First-principles data

TM predicts that the (100) surface of tetragonal Nb₄N₅ in I4/m, No. 87 (film thickness 13.7 Å) (remark: doubtful: it includes the strain energy of another functional's geometry) has a surface formation energy of 2.13 J/m2.

r2SCAN+rVV10 predicts that the (100) surface of monoclinic TlCuBiCl₆ in C2, No. 5 (film thickness 3.5 Å) (remark: doubtful: it includes the strain energy of another functional's geometry) has a surface formation energy of 0.25 J/m2.